According to HSE06, Mg4Cd2TeSe5 (P1) (remark: doubtful: it includes the strain energy of another functional's geometry) has a Mg₂CdTe₃–Mg₂CdSe₃ mixing energy (Cmc21 endmembers as reference) of 8.866 meV per atom.